First-principles data

[r2SCAN+rVV10] freestanding (010)-oriented monoclinic HfO2 (P21/c) thin film with a thickness of 2 cation layers, pristine surface (remark: not checked against measurements; it may have no barrier to the lower form; only metastable): average surface M–O_2c bond length = 1.96 Å, average Bader charge of surface O_2c = -1.21 e, average surface M–O_3c bond length = 2.07 Å, average Bader charge of surface O_3c = -1.31 e, average surface M–O_4c bond length = 2.20 Å, average Bader charge of surface O_4c = -1.36 e
[r2SCAN+rVV10] slab model of the antipolar orthorhombic Pbca ZrO2 (100) surface (free-standing, 7 cation layers), clean slab, indexed to a 10.1 × 5.3 × 5.1 Å bulk cell (remark: not checked against measurements): average bond length d_avg of O coordinated to 2 metal atoms at the surface with higher E_vac = 2.05 Å, average Bader charge of O bonded to 2 cations at the surface with the higher vacuum level = -1.27 e, average bond length d_avg of O coordinated to 3 metal atoms at the surface with higher E_vac = 2.12 Å, average Bader charge of O bonded to 3 cations at the surface with the higher vacuum level = -1.34 e, average bond length d_avg of O coordinated to 4 metal atoms at the surface with higher E_vac = 2.26 Å, average Bader charge of O bonded to 4 cations at the surface with the higher vacuum level = -1.36 e
[r2SCAN+rVV10] freestanding (100)-oriented nonpolar Pbcn Hf0.5Zr0.5O2 thin film with a thickness of 4 cation layers, indexing cell: 4.9 × 5.7 × 5.2 Å, cation order: alternating Hf/Zr planes, adsorbates: none (remark: not checked against measurements): average surface M–O_2c bond length = 1.97 Å, average Bader charge of surface O_2c = -1.23 e, average surface M–O_3c bond length = 2.08 Å, average Bader charge of surface O_3c = -1.32 e